Computed values

| crystal | space group | functional | result |
|---|---|---|---|
| NaZnF₃ | R3c | DFT (r2SCAN) | Fröhlich coupling α of the electrons 3.80; binding of the electrons' large polaron 199.2 meV; Fröhlich coupling α of the holes 8.55; mean energy of the longitudinal polar phonons 50 meV; electronic permittivity behind the polarons 2.16; static permittivity behind the polarons 7.1 |
| double perovskite Cs2AgInBr6 | Fm-3m | r²SCAN+rVV10 | Fröhlich coupling α of the electrons 1.82; binding of the electrons' large polaron 28.5 meV; Fröhlich coupling α of the holes 3.76; binding of the holes' large polaron 60.6 meV; static permittivity behind the polarons 9.1; mean energy of the longitudinal polar phonons 15 meV |